Within r2SCAN meta-GGA, the C-N pair (interstitial C and interstitial N) in cubic cobalt [Fm-3m, No. 225] (pair at 2.65 Å in a cell of 108 lattice sites, bridged by 2 host atoms, 6 Co in the first shell of C, 6 in that of N) is found to have a magnetic moment of C of 0.15 μB and a magnetic moment of N of 0.03 μB.